Task: estimate the r2SCAN result for the Ba-Li-Ag-In compound Ba2LiAg3In4 (P-4m2, No. 115).
Answer: density ρ 6.535 g/cm³, mean nearest-neighbour (NN) spacing 2.992 Å, unit cell dimension a 4.871 Å, c 11.40 Å and mean radius of the first coordination shell around the indium site 2.831 Å